Within MS-B86bl, Hf3Rh [No. 223] is found to have a formation energy of -0.3 eV atom⁻¹.